DFT results

Task: estimate the DFT-r2SCAN result for a chemically disordered alloy of Y3Ga0.5Al0.5C (space group Pm-3m).
Answer: mixing enthalpy ΔH_mix -0.8 meV per atom, interaction parameter Ω -0.015 eV per shared site, density ρ 4.71 g cm⁻³ and departure of the cell volume from Vegard's law (positive if larger) -0.1 %

Q: What does DFT-r2SCAN give for a chemically disordered alloy of La0.75Mg0.25CoGe (space group P4/nmm)?
A: The mixing enthalpy ΔH_mix is 28.5 meV per atom, the interaction parameter Ω is 0.456 eV per shared site, the density ρ is 6.71 g cm⁻³ and the departure of the cell volume from Vegard's law (positive if larger) is 2.1 %.

Task: estimate the r2SCAN+U result for a chemically disordered alloy of LuV0.5Fe0.5O3 (space group Pnma).
Answer: mixing enthalpy ΔH_mix 2.6 meV per atom, interaction parameter Ω 0.053 eV per shared site, total spin moment per atom 0.00 μ_B/atom, density ρ 8.38 g cm⁻³ and departure of the cell volume from Vegard's law (positive if larger) 0.0 %

Q: What does DFT-r2SCAN give for a random alloy of BaFe0.5Ir1.5P2 (space group I4/mmm)?
A: The mixing enthalpy ΔH_mix is -0.1 meV per atom, the interaction parameter Ω is -0.001 eV per shared site, the total spin moment per atom is 0.00 μ_B/atom, the density ρ is 8.76 g cm⁻³ and the departure of the cell volume from Vegard's law (positive if larger) is -1.3 %.

Q: What does DFT-r2SCAN give for a chemically disordered alloy of SrIn1.5Y0.5O4 (space group Pnma)?
A: The mixing enthalpy ΔH_mix is 12.0 meV per atom, the interaction parameter Ω is 0.224 eV per shared site, the density ρ is 6.41 g cm⁻³ and the departure of the cell volume from Vegard's law (positive if larger) is 0.1 %.

Q: What does r2SCAN+rVV10 give for a chemically disordered alloy of Sn0.257Sr0.743Te (space group Fm-3m)?
A: The mixing enthalpy ΔH_mix is 29.2 meV per atom, the interaction parameter Ω is 0.305 eV per shared site, the density ρ is 5.16 g cm⁻³ and the departure of the cell volume from Vegard's law (positive if larger) is 0.8 %.

Q: What does DFT-r2SCAN give for a random alloy of SrW0.1Mo0.9O4 (space group I41/a)?
A: The mixing enthalpy ΔH_mix is 0.0 meV per atom, the interaction parameter Ω is 0.002 eV per shared site, the density ρ is 4.85 g cm⁻³ and the departure of the cell volume from Vegard's law (positive if larger) is 0.0 %.

Q: What does r2SCAN+rVV10 give for a chemically disordered alloy of Nb3Te3S (space group P63/m)?
A: The mixing enthalpy ΔH_mix is 46.0 meV per atom, the interaction parameter Ω is 0.429 eV per shared site, the density ρ is 6.74 g cm⁻³ and the departure of the cell volume from Vegard's law (positive if larger) is 0.9 %.

Task: estimate the r2SCAN+U result for a chemically disordered alloy of Ni0.5Zn0.5CO3 (space group R-3c).
Answer: mixing enthalpy ΔH_mix 0.7 meV per atom, interaction parameter Ω 0.014 eV per shared site, total spin moment per atom 0.00 μ_B/atom, density ρ 4.42 g cm⁻³ and departure of the cell volume from Vegard's law (positive if larger) 0.0 %

Task: estimate the DFT-r2SCAN result for a chemically disordered alloy of Zr2.5La2.5Si4 (space group P41212).
Answer: mixing enthalpy ΔH_mix 177.4 meV per atom, interaction parameter Ω 1.277 eV per shared site, total spin moment per atom 0.04 μ_B/atom, density ρ 5.53 g cm⁻³ and departure of the cell volume from Vegard's law (positive if larger) -0.4 %

Q: What does r2SCAN+rVV10 give for a random alloy of GeSe0.75Te0.25 (space group Pnma)?
A: The mixing enthalpy ΔH_mix is 13.2 meV per atom, the interaction parameter Ω is 0.141 eV per shared site, the density ρ is 5.45 g cm⁻³ and the departure of the cell volume from Vegard's law (positive if larger) is 2.2 %.

Task: estimate the DFT-r2SCAN result for a chemically disordered alloy of Zr2Si0.25Ni0.75 (space group I4/mcm).
Answer: mixing enthalpy ΔH_mix 33.1 meV per atom, interaction parameter Ω 0.530 eV per shared site, total spin moment per atom 0.00 μ_B/atom, density ρ 6.94 g cm⁻³ and departure of the cell volume from Vegard's law (positive if larger) 0.2 %